First-principles data

| compound | symmetry | case | functional | remark | result |
|---|---|---|---|---|---|
| WHfS₄ | C2/m, No. 12 | - | rev-vdW-DF2 | - | electronic density of states near the Fermi level (within about 0.4 eV) 0.497 states/eV per atom |
| Sn₃Ge₄Si₅ | Cm, No. 8 | - | DFT-LDA | - | electronic density of states near the Fermi level (within about 0.4 eV) 0.118 states/eV per atom |
| Ti4NbAl11 | P4mm | Zr substituting for Nb, 1 in 4 | MS1 | - | electronic density of states near the Fermi level (within about 0.4 eV) 0.403 states/eV per atom |
| Ni₆Mn₅Fe | C2/m, No. 12 | - | r²SCAN | doubtful: it relaxed to a cell whose proportions differ from the given one's by over 8% | electronic density of states near the Fermi level (within about 0.4 eV) 0.518 states/eV per atom; spin polarisation in the vicinity of the Fermi level -42.78 %; max. atomic spin moment m_s 3.764 μ_B; enthalpy of mixing ΔH_mix from the P2/m end members NiFe and NiMn -6.771 meV/atom |
| HfTiV₈Si₆ | C2, No. 5 | neutral Va_V, 32-atom host supercell | HSE | - | electronic density of states near the Fermi level (within about 0.4 eV) 0.510 states/eV per atom |
| MnRh₂TeO₈ | P2/m, No. 10 | - | HSE | - | electronic density of states near the Fermi level (within about 0.4 eV) 0.052 states/eV per atom; spin polarisation in the vicinity of the Fermi level 10.12 %; max. atomic spin moment m_s 2.826 μ_B |
| GdCu₂O₄ | I4₁/a, No. 88 | neutral Va_Gd, 28-atom host supercell | HSE | - | electronic density of states near the Fermi level (within about 0.4 eV) 0.080 states/eV per atom; spin polarisation in the vicinity of the Fermi level 87.59 %; net spin magnetic moment per cell 22 μ_B; max. atomic spin moment m_s 6.954 μ_B |
| L21 TiCu₂Al | - | Zr_Cu, 1-in-16 replacement | DFT-LDA | - | electronic density of states near the Fermi level (within about 0.4 eV) 0.570 states/eV per atom |
| V2RhPt | Cmmm | neutral V-on-Pt antisite, 32-atom cell | GGA-PBEsol | - | electronic density of states near the Fermi level (within about 0.4 eV) 0.995 states/eV per atom |
| NbW₂AlN₄ | Pm, No. 6 | - | rev-vdW-DF2 | - | electronic density of states near the Fermi level (within about 0.4 eV) 0.382 states/eV per atom |
| Ta₂Nb₁₀Sn₃As | Pmmm, No. 47 | Pb_Sn (next to 10 Nb and 2 Ta), 1-in-6 replacement | WC | - | electronic density of states near the Fermi level (within about 0.4 eV) 1.010 states/eV per atom |
| AgCu15Al4 | P4/mmm | - | optB86b-vdW | - | electronic density of states near the Fermi level (within about 0.4 eV) 0.308 states/eV per atom |